DFT results

crystal; space group; case; method; result
wurtzite AlN; P63mc; Hf on Al's site next to a vacancy of N, charge -1, spin 1/2, about C1 symmetry, nucleus: N with 4 Al at 1.87 to 1.96 Å, 3.53 Å from the atom with the most spin, mean of 2 alike; HSE06; "isotropic ¹⁴N hfcc 24.6 MHz; ¹⁴N anisotropic hyperfine constant b (A∥ = a + 2b) 2.55 MHz; e²Qq/h (¹⁴N) -0.23 MHz; electric field gradient asymmetry parameter 0.89; N↑ − N↓ in the atom's Voronoi cell 0.061 electrons; integrated s spin density inside the atomic PAW sphere 0.009 electrons"
wurtzite GaN; P6₃mc, no. 186; substitutional calcium impurity at the gallium site (CaGa), charge 0, spin 1/2, about Cs symmetry, nucleus: N with 3 Ga at 1.96 to 1.98 Å and 1 Ca at 2.26 Å, with the most spin; PBEsol on HSE06 geometries; "isotropic ¹⁴N hfcc 12.5 MHz; ¹⁴N anisotropic hyperfine constant b (A∥ = a + 2b) 18.0 MHz; e²Qq/h (¹⁴N) 0.41 MHz; N↑ − N↓ in the atom's Voronoi cell 0.391 electrons"